At the rev-vdW-DF2 level, the reaction HI* → H* + I* on Mo(110) precovered with 1.1 PhMe per nm² (1.75 nm² cell) shows an iodine-hydrogen distance in the activated complex (bond being broken) of 1.83 Å, a magnitude of the imaginary frequency at the transition state in the rigid-slab approximation of 140 cm^-1, a net charge on the adsorbate at the saddle point (Bader partitioning) of -0.28 e and a ZPVE correction to the forward barrier height of -0.04 eV.